Calculated properties

We ran LAK on r2SCAN geometries on an In atom (bonded to 5 O; 2.52 Å from the defect) at an O vacancy holding one H (charge +1; as H on metal; the missing O was bonded to 1 In and 2 Zn; nearest metals Zn at 1.5 Å, Zn at 1.6 Å, In at 2.5 Å, Ga at 2.9 Å and Zn at 3.4 Å) in InGaZnO4 (amorphous, low density, 5.53 g/cm³) (remark: such values missed their lab check, which had only other elements; a learned potential made the glass) and found that its C_Q(¹¹⁵In) is 149 MHz.
When H2 adsorbed on a full inhibitor layer of butylphosphonic acid (bound by BuPO3H2 + OH* → PC4H10O3* + H2O; 3.4 per nm²) on amorphous SiO2 with 4.1 OH per nm² (1.45 nm² cell) is calculated with r2SCAN+rVV10 (remark: one patch of a glass that a learned potential made; the slab has a lower form), the supercell dipole moment change due to adsorption, positive when the positive end points to the vacuum is -0.02 e Å, the vibrational zero-point term in the adsorption energy is 0.07 eV and the harmonic adsorption entropy at 250 °C and 1 bar is -82 J/(mol K).